DFT results

Calculations on Lu on Hf's site next to interstitial Cu in monoclinic HfO2 (space group P21/c) (charge -1, spin 1/2, about C1 symmetry, nucleus: O with 4 Hf at 2.11 to 2.30 Å, 2.87 Å from the atom with the most spin) with PBEsol on HSE06 geometries (remark: this charge is never the stable one) yield an isotropic ¹⁷O hyperfine coupling a of -9.74 MHz, an axial ¹⁷O hyperfine coupling b (A∥ = a + 2b) of -6.99 MHz, a quadrupole coupling eQVzz/h of ¹⁷O of -0.42 MHz and a net spin on the atom (in its Voronoi cell) of 0.061 electrons.